DFT results

With r²SCAN, we obtain for Be-substituted wurtzite GaN, 6.25% on cation sites, with 2.08% of N sites vacant to compensate (stress-free, one quasi-random Ga45Be3N47 cell, uniform polarization reversal through the layered hexagonal structure) (remark: the same calculation in r2SCAN+rVV10 missed its lab check; real films switch at far lower fields) a forward intrinsic coercive field (maximum-slope estimate from the switching path) of 41.2 MV/cm and an E_c,int from the path's maximum slope, backward direction of 39.6 MV/cm.

Calculations on a Cl atom (bonded to Si of the surface) of reacted BCl3 (split into BCl2HO (with OH from the slab, with no bond to the surface) and Cl (on Si)) on Si(100)-(2×1), with one OH and one H on each dimer, and every OH on the same side of the row (coverage 0.85 per nm²) with HSE06 ΔSCF on r2SCAN+rVV10 geometries (remark: not checked against measurements; other products may be lower) yield a Cl 2p3/2 core-electron binding energy shift (ΔCEBE) relative to Cl bound to B in an isolated BCl3 molecule of -3.29 eV.

Calculations on an isolated pair of neutral Cs and Ta atoms (lowest electronic state found, relative to the separate atoms) with scalar-relativistic ωB97M-V (remark: not checked against measurements; lacks spin-orbit coupling, which matters here) yield an interaction energy at a separation of 1.2 Å of 140.1 eV, an interaction energy at a separation of 1.3 Å of 95.76 eV, an interaction energy at a separation of 1.4 Å of 65.03 eV, an interaction energy at a separation of 1.5 Å of 44.03 eV, an interaction energy at a separation of 1.6 Å of 29.90 eV and an interaction energy at a separation of 1.8 Å of 13.70 eV.

Calculations on the gas-phase dissociative ionization e⁻ + MoMe(CO) → MoMe⁺ + CO + 2 e⁻ with ωB97M-V//ωB97X-D3(BJ) (remark: not checked against measurements) yield a 0 K thermochemical threshold energy of 8.08 eV.

Calculations on a gallium dangling bond back-bonded to three nitrogen atoms near the interface of Si3N4 on polar Al0.25Ga0.75N faces (0.6 Å into the Al0.25Ga0.75N from interface 1, the metal face, (0001), of Al0.25Ga0.75N against Si3N4, total charge +1, reaction: Ga-H + H on an anion → bare Ga + H2) with HISS (remark: one path at one site in one model; not checked against measurements) yield an energy of the initial configuration referenced to the lone neutral dangling bond, a free H2 molecule and a hole at the Al0.25Ga0.75N VBM of -4.29 eV, a ΔE of the transition state vs. lone neutral DB, free H2 and one hole at E_VBM(Al0.25Ga0.75N) of -2.84 eV and an E_final − [E(isolated DB⁰) + E(H2, gas) + E(h⁺ at Al0.25Ga0.75N VBM)] of -3.33 eV.

With PBEsol on HSE06 geometries, we obtain for Al on Si's site next to interstitial O in beta-Si3N4 in P63/m (charge +1, spin 1, about C1 symmetry, nucleus: O with 1 N at 1.45 Å and 1 Al at 1.92 Å, part of the defect, 3.63 Å from the atom with the most spin) (remark: the sign means little, as η is near 1) an oxygen-17 quadrupole coupling constant (QCC) of -14.5 MHz.

With r2SCAN+rVV10, we obtain for the reaction Si-O + H2 → Si-H + H-O of one molecule with one Si-O bond in organosilicate glass (SiCOH) with CH3/Si = 1/3 (Si30C10O55H30 model) (at one 1.6 Å bond picked as typical, with the attacked Si bonded to 4 O, and the leaving O to 2 Si at an angle of 164° to the bond) (remark: this method missed its lab check on reaction energies; the glass is a bond-switching model) an energy change on reaction, starting from the free gas and the gas-free glass (negative when favoured) of 1.29 eV.

Calculations on interstitially incorporated V in amorphous TiN (relaxed from the largest voids, mean over sites) with r²SCAN (remark: a learned potential made the glass) yield a Bader effective charge of V at its stable site, positive for electron loss of 1.21 e, a volume enclosed by the zero-flux surfaces around V at its equilibrium site of 9.9 Å3, a magnetic moment of V at rest (not at a saddle point) of 0.2 μB and a d_NN of V at its relaxed site of 1.90 angstrom.

Calculations on polar orthorhombic (Pca21) ZrO2 with Al on 12.5% of the cation sites and compensating vacancies on 3.12% of the O sites, with the dopants filling adjacent cation planes in turn, normal to the polar phase's b axis (stress-free, Zr28Al4O62 cell) with r²SCAN (remark: the polar phase is strongly distorted; linear only in small fields) yield a direction-averaged clamped-strain static permittivity of 31.6, a long-axis (a) static dielectric constant, strain-clamped of 20.7, a b-axis static k value at fixed strain of 28.9 and an ε_33^S (static, polar axis c) of 45.1.

With RPBE//rev-vdW-DF2, we obtain for the surface reaction NH2(ad) → NH(ad) + H(ad) on the Si termination of tetragonal MoSi2(112) in the presence of preadsorbed Si (16.9 atoms per nm²) (1.24 nm² cell) (remark: the layer has a lower arrangement that the search missed; the surface itself rearranges; the layer rearranges into a lower form than its reference) a change in transition-state energy from the clean surface, with both energies relative to the gas of -0.49 eV.

Calculations on the gas-phase dissociative ionization e⁻ + ZnEt(SiMe3) → Zn(SiMe3) + C2H5⁺ + 2 e⁻ with B2GP-PLYP-D3(BJ)//ωB97X-D3(BJ) (remark: not checked against measurements) yield a 0 K thermochemical threshold energy of 10.71 eV.

With GGA-PBEsol, we obtain for GaN held in the flat h-BN-type structure with 25% cation substitution by scandium arranged as complete [0001] columns (stress-free, Ga36Sc12N48 cell) a unit-cell parameter a of 3.419 angstrom and a lattice parameter c of 4.561 angstrom.

With ωB97M-V/SMD//B3LYP-D4, we obtain for the first activated complex in the rupture of the Si–N bond of Si(OH)3–NHSiH3 (a cluster mimicking silicon nitride) by OH⁻ in aqueous medium (3 further explicit waters, etchant at 1 mol/L, associative path; at this point: Si-O forms) a Si-N Wiberg bond order (bond to the leaving group) of 0.76, an IAO atomic charge at the Si centre of 1.86 e, a partial charge on the leaving nitrogen from intrinsic atomic orbital analysis of -1.20 e and a Wiberg bond order of the Si–O bond being formed of 0.18.

Calculations on the gas-phase dissociative electron attachment e⁻ + TeMe(SiH3) → Te(SiH3) + CH3⁻ with ωB97M-V//ωB97X-D3(BJ) (remark: not checked against measurements) yield a 0 K thermochemical threshold energy of 2.12 eV.

With r²SCAN, we obtain for an In atom (neighbours O at 2.09, 2.11 and 2.27 Å; nearest metal In at 3.20 Å; 2.19 Å from the defect) with the most spin in its sphere at an O vacancy (charge +1; the missing O was bonded to 3 In and 1 Zn; nearest metals In at 2.2 Å, In at 2.2 Å, Zn at 2.7 Å, In at 2.8 Å and Zn at 3.7 Å) in amorphous In-Ga-Zn oxide (In:Ga:Zn = 10:1:1) (remark: a learned potential made the glass; this form is never the stable one in HSE06) an integrated s spin density within the atom's PAW sphere of 0.145 electrons, a n_p↑ − n_p↓ within the atomic PAW sphere of 0.088 electrons and a d component of the site-projected spin magnetisation (PAW sphere) of -0.001 electrons.

With r²SCAN, we obtain for V_O defect in amorphous In-Ga-Zn oxide, In/Ga/Zn = 3/1/1 (168-atom sample no. 7) (remark: a learned potential made the glass; not checked against measurements; corrected for the glass's own relaxation) a percolation threshold energy for long-range hopping above the most stable site, charge state +2 of 0.83 eV.